Simulation summary

We ran r2SCAN on Sc2BiSe in R3m and found that its calculated Eg is 0.0 eV.